r²SCAN+rVV10 predicts that a surface N atom (bonded to H and Si, and to B of the adsorbate; donating an H bond to N; level with the adsorbate-free surface's top heavy atom) beside the adsorbed product of the step N-BCl2* + NH3 → N-BCl(NH2)* + HCl (earlier: BCl3 binds at N-H and loses Cl as HCl) on β-Si3N4(0001) with 6.0 NH2 and 6.0 NH per nm² (coverage 0.67 per nm²) (remark: the product may have lower forms) has a bond distance R(N–H) of 1.02 angstrom, a bond distance R(N–Si) of 1.73 angstrom, a N(surface)-B(adsorbate) bond distance of 1.41 angstrom and a donated H-bond length (H···N) of 2.01 angstrom.